When cubic Cs₂H₆LuRb (Fm3̄m, #225) (gap: HSE06, wavelength: 589, thickness: 500) is calculated with r2SCAN with independent particles and HSE06's gap, at 589 nm, the refractive index n at 589 nm (below the direct band gap) is 1.76 and the refractive-index anisotropy Δn at 589 nm (when below the direct energy gap) is 0.000.
We ran r2SCAN+U with independent particles and HSE06's gap, at 589 nm on tetragonal BeLiO₄V (I4̄, #82) (gap: HSE06, wavelength: 589, thickness: 500) and found that its refractive index n at 589 nm (below the direct band gap) is 1.95 and its refractive-index anisotropy Δn at 589 nm (when below the direct energy gap) is 0.050.
We ran r2SCAN+U with independent particles and HSE06's gap, at 589 nm on rhombohedral Al₆BaMg₆O₂₀Ti₂ (R3̄, #148) (gap: HSE06, wavelength: 589, thickness: 500) and found that its refractive index n at 589 nm (below the direct band gap) is 1.84 and its refractive-index anisotropy Δn at 589 nm (when below the direct energy gap) is 0.038.
When ilmenite CdSnO3 (R-3) (gap: HSE06, wavelength: 589, thickness: 500) is calculated with r2SCAN with independent particles and HSE06's gap, at 589 nm, the refractive index n at 589 nm (below the direct band gap) is 2.04 and the refractive-index anisotropy Δn at 589 nm (when below the direct energy gap) is 0.024.
When tetragonal GeO₆Sn₂ (P4₂/mnm, #136) (gap: HSE06, wavelength: 589, thickness: 500) is calculated with r2SCAN with independent particles and HSE06's gap, at 589 nm, the refractive index n at 589 nm (below the direct band gap) is 1.97 and the refractive-index anisotropy Δn at 589 nm (when below the direct energy gap) is 0.072.
When diopside (calcium magnesium disilicate) (gap: HSE06, wavelength: 589, thickness: 500) is calculated with r2SCAN+rVV10 with independent particles and HSE06's gap, at 589 nm, the refractive index n at 589 nm (below the direct band gap) is 1.68 and the refractive-index anisotropy Δn at 589 nm (when below the direct energy gap) is 0.031.
When hexagonal KNbO₂ (P6₃/mmc, #194) (gap: HSE06, wavelength: 589, thickness: 500) is calculated with r2SCAN with independent particles and HSE06's gap, at 589 nm, the refractive index n at 589 nm (below the direct band gap) is 3.17 and the refractive-index anisotropy Δn at 589 nm (when below the direct energy gap) is 1.380.
When triclinic IrNbO₄₈Sr₆Ti₄V₁₂ (P1̄, #2) (gap: G0W0, wavelength: 589, thickness: 500) is calculated with r2SCAN with independent particles and G0W0's gap, at 589 nm, the refractive index n at 589 nm (below the direct band gap) is 2.22 and the refractive-index anisotropy Δn at 589 nm (when below the direct energy gap) is 0.111.
When monoclinic RbS₃Sb (P2₁, #4) (gap: HSE06, wavelength: 589, thickness: 500) is calculated with r2SCAN+rVV10 with independent particles and HSE06's gap, at 589 nm, the refractive index n at 589 nm (below the direct band gap) is 2.56 and the refractive-index anisotropy Δn at 589 nm (when below the direct energy gap) is 0.319.
We ran r2SCAN with independent particles and HSE06's gap, at 589 nm on monoclinic HfNb₂O₁₂Y₄ (C2/m, #12) (gap: HSE06, wavelength: 589, thickness: 500) and found that its refractive index n at 589 nm (below the direct band gap) is 2.19 and its refractive-index anisotropy Δn at 589 nm (when below the direct energy gap) is 0.281.
We ran r2SCAN+rVV10 with independent particles and HSE06's gap, at 589 nm on orthorhombic Li₆MgTe₄ (Cmcm, #63) (gap: HSE06, wavelength: 589, thickness: 500) and found that its refractive index n at 589 nm (below the direct band gap) is 2.31 and its refractive-index anisotropy Δn at 589 nm (when below the direct energy gap) is 0.030.
We ran r2SCAN with independent particles and HSE06's gap, at 589 nm on monoclinic Cl₂SZn (C2, #5) (gap: HSE06, wavelength: 589, thickness: 500) and found that its refractive index n at 589 nm (below the direct band gap) is 1.77 and its refractive-index anisotropy Δn at 589 nm (when below the direct energy gap) is 0.139.
We ran r2SCAN+rVV10 with independent particles and HSE06's gap, at 589 nm on monoclinic O₁₂Sn₅Ti (P2/c, #13) (gap: HSE06, wavelength: 589, thickness: 500) and found that its refractive index n at 589 nm (below the direct band gap) is 2.07 and its refractive-index anisotropy Δn at 589 nm (when below the direct energy gap) is 0.045.